1. Hf2CrS4 [C2/m]: r²SCAN mean Bader basin volume (Cr) 11.2 Å³, mean Bader basin volume (Hf) 12.7 Å³, mean Bader basin volume (S) 24.2 Å³
2. Pd2SrSi [Cmcm]: r²SCAN mean Bader basin volume (Sr) 18.2 Å³, mean Bader basin volume (Pd) 23.8 Å³, mean Bader basin volume (Si) 15.3 Å³
3. Rb3AgU2Se6 [C2/m]: r2SCAN+rVV10 mean Bader basin volume (Rb) 28.1 Å³, mean Bader basin volume (Ag) 21.9 Å³, mean Bader basin volume (U) 21.0 Å³, mean Bader basin volume (Se) 35.9 Å³
4. In8Y [I4/mmm]: r²SCAN mean Bader basin volume (Y) 18.4 Å³, mean Bader basin volume (In) 26.6 Å³